PET-OMAD-S (machine-learned potential) gives AlAsIn2N2 (space group P3m1) a lowest zone-centre optic mode frequency (negative when imaginary) of 25.85 cm-1.
PET-OMat-S+D3(BJ) (machine-learned potential) gives lithium gallium sulfide (LiGaS2) (space group I-42d) (remark: without LO-TO splitting) a highest phonon wavenumber at q = 0 (without LO–TO splitting) of 406 cm-1.